Computed values

Compound; Symmetry; Case; Theory; Remark; Result
H-covered 4H-SiC(0001) surface with steps one bilayer high; -; reaction CH3(g) + H* → CH4(g) (abstraction by a radical) at a surface C atom at a step's edge, 2.62 nm² cell; r2SCAN+rVV10; not checked against measurements; "adsorption energy before reaction (negative if bound) -0.16 eV; reaction energy with both reactants and products at infinite separation -0.26 eV; ΔE_rxn from the separated reactants to the adsorbed products, prior to desorption -0.40 eV; desorption energy of the volatile product 0.14 eV"
sapphire (alumina); -; copper on the aluminum site, in its lowest form at each charge; r2SCAN; not checked against measurements; "(0/−1) level relative to the valence band maximum 2.36 eV; pressure dependence of the (0/-1) level above EV, d(ET − EV)/dP 16 meV/GPa; pressure coefficient of EC − ε(0/-1) 33 meV/GPa"
rutile magnesium fluoride; P4₂/mnm, no. 136; iron on the magnesium site; DD-RSH-CAM; -; "shortest Fe–F separation, defect charge -1 2.15 angstrom; Δr(Fe) from the lattice site, q = -1 0.00 angstrom"
amorphous In-Ga-Zn oxide (In:Ga:Zn = 3:1:1); -; "Ga atom (neighbours O at 1.86, 1.90, 1.97 and 2.03 Å; H at 1.67 Å; nearest metal Zn at 2.94 Å; 1.67 Å from the defect) at an O vacancy holding two H (charge +2; as one H on metal and a hydroxyl; the missing O was bonded to 3 In and 1 Ga; nearest metals Ga at 1.7 Å, In at 2.3 Å, In at 2.6 Å, In at 2.9 Å and In at 3.3 Å)"; LAK on r2SCAN geometries; "such values missed their lab check; a learned potential made the glass"; "⁷¹Ga quadrupole coupling constant (C_Q) -8.1 MHz; quadrupole asymmetry parameter η 0.21"
Au_ads on the S surface of free-standing monolayer 2H-WSSe (Janus); -; -; dielectric-dependent range-separated hybrid r2SCAN; -; "stable charge state at midgap Fermi level 0.00 e; upper end of the range of stable charges 1 e; most negative stable charge state -1 e"
β-Ga₂O₃ (space group C2/m) doped with 9.5×10²⁰ cm⁻³ Cl substituting for 1.67% of the O; -; periodic array of neutral dopants, site beside 3 Ga (1 of them tetrahedral), at the undoped r2SCAN lattice, no spin-orbit coupling; TASK on r2SCAN geometries; the same calculation in HSE06 missed its lab check; theoretical bandgap shift upon doping, measured between the host-like band edges -0.030 eV
fully H-covered Ge(111) surface (one terminal H per first-layer Ge); -; band of the Ge-H stretch of GeH bonded to three Ge (one mode per cell) at the reacting site before the step Ge-H* + HfCl4 → Ge-HfCl3* + HCl, 1.2 nm² cell; rev-vdW-DF2; not checked against measurements; infrared band strength per cell for out-of-plane polarisation 24 km/mol
gas-phase reaction MoCp2H2 → MoCpH2 + Cp; -; -; a collision-limit estimate on PBE0-D3(BJ); "not checked against measurements; a ground state's spin is unsure"; "log10(k∞,max/s⁻¹) at 200 °C -30.0; log10(k∞,max/s⁻¹) at 300 °C -20.7; log10(k∞,max/s⁻¹) at 400 °C -14.2"
wurtzite GaN; P63mc; Mg on Ga's site, charge 0, spin 1/2, about C1 symmetry, nucleus: Ga with 4 N at 1.91 to 1.96 Å, 3.8 Å from the atom with the most spin, mean of 2 alike; PBEsol on HSE06 geometries; "may not be the lowest state of this charge; the cell is far too small for this state; not a gapped ground state in this method"; "e²qQ/h for ⁶⁹Ga -11.0 MHz; ∫(ρ↑ − ρ↓) dV over the atom's Voronoi cell 0.000 electrons"
bare TiN(100); -; "(benzene)(1,3-cyclohexadiene)ruthenium adsorbed on a full inhibitor layer of aniline (bound by aniline → C6H6N* + ½ H2; 4.5 per nm²), less one molecule per cell,, 1.78 nm² cell"; r2SCAN+rVV10; its electronic state is in doubt; "closest H···C contact, H of the molecule to C of an inhibitor 2.60 angstrom; Ru height of the precursor above the pristine layer's top heavy atom 2.1 angstrom; Q_Bader(adsorbate) -0.02 e"
gaseous Ga(NH3)⁻; -; triplet, in loosely held pieces, anion of: amminegallium; ωB97X-D3(BJ); -; "Ga Hirshfeld charge -0.94 e; Hirshfeld spin population on the Ga atom 1.91"
aqueous In(OH)₂(H₂O)-NH₂ + OH⁻ reaction (In–N cleavage, InN cluster model); -; 3 further explicit waters, etchant at 1 mol/L, hydrolysis; r2SCAN-D4/SMD//B3LYP-D4; "this method missed its lab check; the metal has fewer neighbors than in many solids, so may react far more easily than its film; the metal may hold too few waters; ωB97M-V's barriers on metals are below measured ones"; "Gibbs free energy barrier at 25 °C (largest rise from the reactants or any preceding minimum) 31.1 kJ/mol; decadic logarithm of the Eyring–Polanyi rate per bond in s⁻¹ at 25 °C with etchant at 1 mol dm⁻³ 7.4"
amorphous ternary oxide containing indium and gallium in a mole ratio of 3 to 1; -; O atom (bonded to 1 In and 2 Ga at 1.84 to 2.22 Å), defect-free, quenched sample 4; HSE06 on r2SCAN geometries; "such values missed their lab check; a learned potential made the glass"; C_Q(¹⁷O) 5.59 MHz
the gas-phase reaction Al(CH2CHCH2)(CH3)2 → Al(CH2CHCH)(CH3) + CH4; -; -; optB88-vdW//PBE0-D3(BJ); the same calculation in ωB97M-V missed its lab check on main-group barriers; activation enthalpy ΔH‡ at 298 K, one step 191.4 kJ/mol
vapor-phase elimination of atomic O from WOCl₂ to give WCl₂; -; -; ωB97M-V//ωB97X-D3(BJ); "not checked against measurements; a ground state's spin is unsure"; bond dissociation energy (BDE) at 0 K 7.58 eV
aqueous acid attack by H₃O⁺ on cluster-modeled SiCN (Si(NH₂)₃-N(CH₃)SiH₃) with hydrolytic Si-N bond rupture; -; 3 further explicit waters, etchant at 1 mol/L, an alternative to the lowest path found, associative path; LC-ωPBE-D3(BJ)/SMD//B3LYP-D4; "this method missed its lab check; ωB97M-V's Si-N barriers are far below those from measured etch rates"; Gibbs free energy barrier at 25 °C (largest rise from the reactants or any preceding minimum) 64.2 kJ/mol
junction of two B20-phase CoSi(001) electrodes separated by a layer of O with an areal density of 28.6 atoms nm⁻²; -; listed from the bottom up, close-packed rows parallel; LDA + Landauer transport; "the same calculation in r2SCAN missed its lab check on sharp joins of pure metals; an idealized interface; may not be converged; sensitive to the cell, as the crystal has few channels; tunneling, so only an order of magnitude; its magnetic state is unsure; a lower structure may exist"; "areal resistance 2190 fΩ m²; average electron reflection coefficient 99.4 %; Landauer conductance per unit area 0.0004534 ×10¹⁵ S/m²"
gaseous WCl2Br⁻; -; quintet, anion of: bromodichlorotungsten; ωB97X-D3(BJ); -; "maximum Hirshfeld spin population on a single Cl atom 0.17; Hirshfeld spin population on the Br atom 0.17"
h-boron nitride; P6₃/mmc, no. 194; phosphorus on the nitrogen site; DD-RSH-CAM; -; "(+1/0) level relative to the valence band maximum 1.12 eV; (+1/0) level's depth below the conduction band minimum 5.61 eV; (0/−1) level relative to the valence band maximum 5.76 eV; (0/−1) level's depth below the conduction band minimum 0.97 eV; (−1/−2) level relative to the valence band maximum 6.36 eV; (−1/−2) level's depth below the conduction band minimum 0.37 eV"
copper dialuminide; I4/mcm, no. 140; interstitial argon atom, most stable site, Ar next to 8 Al and 4 Cu, host Al displaced off the lattice sites, Ar taken from Ar gas; r2SCAN; "not checked against measurements; the small cell strains the interstitial, raising its energy"; "energy of solution ΔE_sol (ZPE not included) 6.20 eV; dissolution energy including zero-point vibrational energy 6.23 eV"
isolated neutral P–Te atom pair; -; lowest electronic state found, classical scattering by the repulsive part of the potential, P striking Te at rest, by laboratory energy; scalar-relativistic r2SCAN; not checked against measurements; "stopping cross section due to elastic nuclear collisions at 124 eV 170 eV Å²; stopping cross section due to elastic nuclear collisions at 373 eV 298 eV Å²; stopping cross section due to elastic nuclear collisions at 1243 eV 510 eV Å²; stopping cross section due to elastic nuclear collisions at 3728 eV 729 eV Å²"
OsAl; Pm3̄m, no. 221; antisite mixing between the sublattices, long-range order parameter 0.75, where 1 is ordered and 0 random; r2SCAN on PBEsol geometries; run without spin, though such a defect may be magnetic; "N(EF) 0.52 states/(eV atom); energy per atom relative to the perfect crystal 0.115 eV atom⁻¹"
IGZO; P2/m, no. 10; antisite zinc on the gallium sublattice adjacent to hafnium on the indium site, with its cations ordered, in its lowest form at each charge; r2SCAN; not checked against measurements; "defect relaxation volume for q = 0 1.2 Å^3; strain derivative of the formation energy in charge state 0 under tensile biaxial strain in the (001) plane -17 meV/%; ∂E_form/∂ε for [100] uniaxial loading with free lateral relaxation, tensile strain positive, charge 0 -6 meV/%"
amorphous ternary oxide containing gallium and zinc in a mole ratio of 1 to 5; -; "O atom (bonded to 1 Ga and 3 Zn; 2.83 Å from the defect) at an O vacancy holding one H (charge +1; as H on metal; the missing O was bonded to 2 Ga and 1 Zn; nearest metals Ga at 1.7 Å, Zn at 1.8 Å, Ga at 3.0 Å, Zn at 3.5 Å and Zn at 3.5 Å)"; r2SCAN; "such values missed their lab check; a learned potential made the glass; includes a lasting rearrangement of the glass"; "C_Q(¹⁷O) 2.81 MHz; quadrupole asymmetry parameter η 0.76"